Cu2Ga2TeSe3 (C2) was studied in DD-r2SCANH with spin-orbit coupling, where its calculated VBM–CBM gap equals 1.1 eV.